Simulation summary

MS2 predicts that SrGa2H2 in P-3m1, #164 has a computed band-gap energy of 0.00 eV.
PBE predicts that Zr2VW3Si3 in Amm2, #38 (remark: doubtful: it includes the strain energy of another functional's geometry) has a ΔH_mix relative to ZrWSi (P-62m) and VWSi (P-62m) of 28.52 meV per atom.
SCAN predicts that a sheet of Sn2NBr has a conduction band minimum below the vacuum level of 4.81 eV.
PBEsol gives the δ-WN(11-20) surface in P-6m2, #187 (thickness t = 10.0 Å) a N(E) within ~0.2 eV of EF of 0.495 states/eV per atom.
PBE gives a tantalum-for-molybdenum substitution (Ta_Mo) in WMoCuAl5 in P4/mmm, #123 (1 in every 4 substituted) a N(E) within ~0.4 eV of EF of 0.196 states/eV per atom.
optB88-vdW gives TiSiC2 in P63mc (remark: doubtful) a reciprocal of the direction-averaged inverse hole effective mass of 1.583 m_0.
PBEsol predicts that RuIr3Si8 in Cmmm has a density of 8.240 g/cm^3, an average distance from each atom to its closest neighbor of 2.442 Å, a length of lattice vector a of 8.008 Å, a lattice constant b of 11.44 Å, a c lattice constant of 3.971 Å and an average bond length from Ir to its 8 closest atoms of 2.459 Å.
PBEsol gives ordered In0.75Al0.25N in Pm, #6 an average bond length from In to its 4 closest atoms of 2.148 Å.
PBEsol gives Ga3PAs2 in Pmn21, #31 a length of lattice vector a of 3.952 Å, a lattice constant b of 11.87 Å, a c lattice constant of 5.570 Å, a density of 4.959 g/cm^3, an average distance from each atom to its closest neighbor of 2.398 Å and a smallest interatomic separation of 2.359 Å.
HSEsol predicts that the α-cristobalite SiO2(001) surface in P41212, #92 (thickness t = 7.1 Å) has an ionisation energy of 9.39 eV. When SiO2 (amorphous) is measured, the ionisation energy is 9.4 eV.
WC predicts that the (110) surface of NiCu2 in Immm (10.2 Å film) has an electron work function of 4.99 eV.
r²SCAN gives a neutral tellurium monovacancy (V_Te) (next to 3 Sb and 3 Te) in GeSb2Te4 in R-3m, #166 (cell size N_atoms = 28) an average displacement of first-nearest-neighbor atoms away from the defect site of -0.097 Å and a largest displacement of a host atom of 0.484 Å.
AM05 predicts that the ordered CdS0.8Se0.2(11-20) surface in R3m, #160 (thickness t = 6.2 Å) has an ionisation energy of 5.66 eV.
LDA predicts that VPtSi in F-43m, #216 (remark: doubtful: the smearing may have much effect on the result) has a spin polarization near the Fermi level of 62.95 % and a max. atomic spin moment ms of 0.832 μ_B.
PBEsol gives the ordered Sc0.75In0.25N(11-20) surface in R-3m, #166 (thickness t = 8.0 Å) an average distance from each atom to its closest neighbor of 2.138 Å, a film thickness t from the outermost nuclear positions of 6.505 Å and a smallest interatomic separation of 2.045 Å.
HSE06@PBE gives the vacancy-ordered double perovskite Cs2HfCl6(111) surface (thickness t = 17.9 Å) a conduction band minimum below the vacuum level of 1.97 eV.